crystal, space group, method, effective magnetic moment of the free f ion at 300 K [μB]
Al1 Gd3 O6, No. 36, the free ion's multiplets, 7.9
Ba3 Cl2 Er2 O5, No. 139, the free ion's multiplets, 9.6
praseodymium arsenate, No. 88, the free ion's multiplets, 3.6
Gd2 O4 Sr1, No. 62, the free ion's multiplets, 7.9